First-principles data

formula; space group; system; method; calculated band gap [eV]; measured
orthorhombic scandium sesquiselenide (Sc2Se3); Pnma; -1% biaxial strain parallel to (100); PBE0; 1.70; unstrained Sc2Se3 (Fddd): band gap = 2.13 eV
cubic CaNbO3; Pm-3m; in the unit cell of CaTiO3; PBE; 0.00; -
Cd2AsPTe6; Cm; +1.5% uniaxial strain along [010], other dimensions held; HSEsol; 0.62; -
Ti3AlC2; P63/mmc; -; r²SCAN+rVV10; 0.00; band gap = 0 eV (MAX phase, a metal, no gap)
orthorhombic ordered W0.75Mo0.25O3; Cmmm; -; r2SCAN; 0.55; -
rhombohedral TiIn3O6; R3; -; LDA; 0.00; -
InGaAl4P6; C222; +1.5% uniaxial strain along [010]; WC; 1.40; -
monoclinic HfNbTi2O8; P2; -; PBEsol; 0.00; -
cubic ordered Al0.75Ga0.25As; P-43m; -; HSE06; 1.83; Al0.75Ga0.25As (alloy, F-43m): band gap = 2.0 eV (300 K, indirect, Schottky barrier photoresponse)
TiPdSi2; Pmc21; -1.2% uniaxial strain along [001]; PBE; 0.00; -
β-WB; Cmcm; at 10 GPa; PBEsol; 0.00; WB (β, orthorhombic Bf CrB-type, Cmcm) at ambient pressure: band gap = 0 eV (metallic, no gap)
marcasite-type iron diselenide; Pnnm; +1% biaxial strain parallel to (010); GW (G0W0 from PBE); 0.54; unstrained FeSe2 (orthorhombic, Pnnm): band gap = 1.0 eV
rhombohedral ScSbTe3; R3m; -; r²SCAN+rVV10; 0.29; -
monoclinic GeSi2O6; C2; +2.4% [100] uniaxial strain, lateral dimensions fixed; HSE06; 6.42; -
Sr3CdF8; Pm-3m; -; PBE0@PBE; 7.65; -
monoclinic AlLuTa2O8; P2; -; SCAN; 4.18; -
tetragonal MgCuPBr; P4/mmm; -; PBE; 0.00; -
Cs2FI; R-3m; at 6 GPa; PBE0@PBE; 5.17; -
perovskite-type rubidium niobate; Amm2; -4.5% biaxial strain in (001), no Poisson relaxation; GW (G0W0 from PBE); 3.33; -
PbFCl-type lanthanum oxide chloride; -; +4.5% biaxial strain parallel to (100); HSE06@PBE; 6.63; -
Se; P3121; -1.2% biaxial strain in the (0001) plane; revPBE+D3(BJ); 0.20; unstrained Se (P3121): band gap = 1.8 eV (0 K)
RbGaCuAs2; P-4m2; at 2 GPa; LDA; 0.00; -
orthorhombic InAlO3; Imma; -1% biaxial strain parallel to (010); PBE+D3(BJ); 1.80; -
rhombohedral RuCoNi2; R-3m; in the unit cell of FeCoNi2; PBE; 0.00; -